{"compound": "Ru₂TmSi₂", "space_group": "I4/mmm, #139", "method": "r2SCAN", "calculated density [g/cm³]": 8.75, "ΔE vs. competing phases [meV per atom]": -146, "density of states at the Fermi level [per eV per atom]": 0.43}